DFT results

harmonic transition-state theory on rev-vdW-DF2 predicts that *MoOF4 → *MoF4 + *O on Mo(110) predosed with oxygen to 8.0 atoms nm⁻² (simulation cell of 1.12 nm² in the surface plane) (remark: this method missed its lab check on clean surfaces' barriers; the layer rearranges into a higher form than its reference, and a lower one may exist) has a log10(k_1/s⁻¹), forward step, T = 200 °C of 12.2, a log10(k_1/s⁻¹), forward step, T = 300 °C of 12.3, a log10(k_1/s⁻¹), forward step, T = 400 °C of 12.4, a lg(k_rev/s⁻¹) at 300 °C, site-normalised, unit coverages of 6.1 and a log₁₀ of the reaction probability per gas-surface collision at 300 °C, without blocking by the layer of 0.0.
harmonic transition-state theory on rev-vdW-DF2 predicts that cyclo[C(CHCH2)CCHCHCH]* → cyclo[C(CHCH2)CCCHCH]* + H* on Ru(10-15) (remark: this method missed its lab check on barriers) has a log10(k_1/s⁻¹), forward step, T = 200 °C of 6.5, a log10(k_1/s⁻¹), forward step, T = 300 °C of 7.7, a log10(k_1/s⁻¹), forward step, T = 400 °C of 8.6 and a lg(k_rev/s⁻¹) at 300 °C, site-normalised, unit coverages of 6.7.